First-principles data

Al2TeO6 (P42/mnm) by r²SCAN+rVV10 => D_calc 5.37 g cm⁻³, energy relative to competing phases -132 meV/atom, cohesive energy 5.46 eV per atom